Calculated properties

A neutral hydrogen interstitial (H_{i}) in ordered Hf4.5Ti0.5In [P4/mmm, tetragonal] (24-atom host supercell, chemical potentials taken from the elemental phases) was studied in r²SCAN, where its energy of formation equals -0.71 eV.